Calculated properties

Q: What does r²SCAN give for ScPtP (F4̄3m, No. 216)?
A: The shear modulus is 50 GPa and the Young's modulus E is 133 GPa.

Task: estimate the r²SCAN+rVV10 result for PbSnTe₂ (P4/mmm, No. 123).
Answer: elongation ratio of the Wulff shape 1, equilibrium crystal shape (ECS) flatness 1, area fraction of the dominant facet family in the Wulff shape 27 %, area-weighted mean surface energy from the Wulff construction 0.37 J m-2, nanoparticle formation energy (size 5 nm) -0.282 eV/atom and sphericity (Wulff construction) 0.94

Task: estimate the r²SCAN result for the (131̄) facet of Zr₂Ni₆Rh (C2/m, No. 12).
Answer: surface energy 2.27 J m-2

Task: estimate the r²SCAN result for the (110) facet of Sr₂ZnHfO₅ (Ima2, No. 46).
Answer: surface energy 1.18 J m-2

Q: What does HSE give for Mg₆VMn₃Fe₅H₃₀ (P1, No. 1)?
A: The calculated band gap is 2.47 eV.

Q: What does r²SCAN+rVV10 give for Sc₂Te₃ (P2₁/m, No. 11)?
A: The theoretical density is 5.23 g cm⁻³, the decomposition energy (negative if stable) is 28 meV atom⁻¹ and the energy of cohesion is 4.60 eV/atom.
In the lab, Sc2Te3 (hexagonal) shows a density of 5.29 g/cm³ (298 K). In the lab, Sc2Te3 (phase not stated) shows a cohesive energy of 4.38 eV per atom (heats of formation).

Q: What does r²SCAN give for MoTe₂ (P6̄2c, No. 190)?
A: The theoretical density is 6.81 g cm⁻³, the decomposition energy (negative if stable) is 9 meV atom⁻¹ and the energy of cohesion is 3.68 eV/atom.
When MoTe2 (P63/mmc) is measured, the density is 7.7 g/cm³ and the cohesive energy is 4.05 eV per atom (heats of formation).

Task: estimate the r²SCAN result for Ca2Hf3O8 (C2/m).
Answer: theoretical density 6.75 g cm⁻³, decomposition energy (negative if stable) 62 meV atom⁻¹ and energy of cohesion 7.16 eV/atom

Q: What does r²SCAN+rVV10 give for the (151) surface of Ge2Te2Se (Cmc21)?
A: The surface energy is 0.36 J m-2.

Task: estimate the r²SCAN result for Ta2WMo2O14 (C2/m).
Answer: r2SCAN electronic dielectric constant 4.82

Task: estimate the r²SCAN result for NaMgN (P4/nmm).
Answer: total magnetic moment per atom 0.00 μ_B/atom

Q: What does r²SCAN give for TaMo₂Ga₂B₄ (Pmma, No. 51)?
A: The theoretical density is 9.52 g cm⁻³, the decomposition energy (negative if stable) is 41 meV atom⁻¹, the energy of cohesion is 5.97 eV/atom and the DOS at E_F is 0.24 per eV per atom.

Task: estimate the r²SCAN result for the (110) facet of Cu₂PtI₅ (I4/m, No. 87) (slab: large).
Answer: E_ad of H using r²SCAN 0.09 eV, DFT-r2SCAN CO adsorption energy -0.62 eV and r²SCAN adsorption energy difference ΔE_H − ΔE_CO 0.71 eV

Task: estimate the RPA, on RPBE's structures result for the (111) facet of LaRu₂C₂ (Fddd, No. 70).
Answer: CO adsorption energy (RPA) -1.30 eV

Task: estimate the r²SCAN result for the (107) facet of K₂NbO₃F (I4mm, No. 107).
Answer: surface energy 0.56 J m-2

Task: estimate the HSE result for magnesite (MgCO₃) (R3̄c, No. 167).
Answer: calculated band gap 7.16 eV

Task: estimate the r²SCAN result for MgB (P6₃/mmc, No. 194) (face: (0 0 1)).
Answer: area-weighted mean surface energy from the Wulff construction 0.83 J m-2, equilibrium crystal shape (ECS) flatness 1.09, elongation ratio of the Wulff shape 1, sphericity (Wulff construction) 0.93, nanoparticle formation energy (size 5 nm) 0.267 eV/atom and area fraction of {0001} facets in the Wulff shape 21 %

Task: estimate the r²SCAN+rVV10 result for RbNbTe2 (P63/mmc).
Answer: K_0 48 GPa

Task: estimate the the study of a defect in HSE06 (on r²SCAN's structures) result for P on Ge's site in pyrochlore Y2Ge2O7 (Fd-3m).
Answer: HSE06 acceptor ionisation energy of the defect, measured from the top of the valence band 4.80 eV, distance of the deepest charge transition level from the closer band edge, calculated with HSE06 0.40 eV and P donor level below the conduction band minimum (HSE06) 0.40 eV

Q: What does the study of a defect (r²SCAN+rVV10, against HSE06's band edges, with one trapped carrier's self-interaction removed) give for an arsenic-on-selenium substitution in PdSe₂O₅ (C2/c, No. 15)?
A: The defect formation energy E_f (E_F at midgap, most favorable chemical potentials) is 1.10 eV.

Q: What does r²SCAN give for the (100) facet of ordered Ge₀.₁₂₅Si₀.₈₇₅ (P4̄3m, No. 215) (remark: may be polar)?
A: The surface energy is 1.41 J m-2.

Task: estimate the r²SCAN+rVV10 result for Y₅ZnSb₃ (P6₃/mcm, No. 193).
Answer: volume 25.5 A^3/atom

Task: estimate the r²SCAN result for the (202̄1) facet of Ti₃TaO₂ (P6̄m2, No. 187).
Answer: surface energy 2.19 J m-2

Q: What does r²SCAN give for Y₆Al₄Zr₆N₉ (P3̄m1, No. 164)?
A: The theoretical density is 5.76 g cm⁻³, the decomposition energy (negative if stable) is 57 meV atom⁻¹, the energy of cohesion is 6.18 eV/atom and the DOS at E_F is 0.18 per eV per atom.

Task: estimate the r²SCAN result for Ti₂MoN₃ (R3̄m, No. 166).
Answer: total magnetic moment per atom 0.00 μ_B/atom

Q: What does r²SCAN give for Tm6Ni13Zn3 (R-3m)?
A: The formation energy per atom is -0.46 eV/atom.

Q: What does r²SCAN give for AlIrCl6 (C2)?
A: The r2SCAN electronic dielectric constant is 3.71.

Q: What does r²SCAN give for V2SiO4 (Fd-3m)?
A: The shear modulus is 105 GPa and the Young's modulus E is 270 GPa.

Task: estimate the the study of a defect (r²SCAN, against HSE06's band edges) result for a boron-on-silicon substitution in ZnBeSi₂N₄ (I4̄, No. 82).
Answer: defect formation energy E_f (E_F at midgap, most favorable chemical potentials) 2.10 eV

Q: What does r²SCAN give for Ta₄GaC₂ (Cmcm, No. 63)?
A: The formation energy per atom is -0.57 eV/atom.

Task: estimate the r²SCAN result for Sc₅As₃ (Pnma, No. 62).
Answer: theoretical density 4.71 g cm⁻³, decomposition energy (negative if stable) -2 meV atom⁻¹, energy of cohesion 4.84 eV/atom and DOS at E_F 0.71 per eV per atom

Task: estimate the r²SCAN result for K3MoF6 (Ia-3) (remark: the magnetic order is undecided).
Answer: maximum local magnetic moment 1.74 Bohr magnetons, volume magnetization μ_0M 0.19 T and E(lowest non-FM order) − E(FM) 0.0 meV per magnetic atom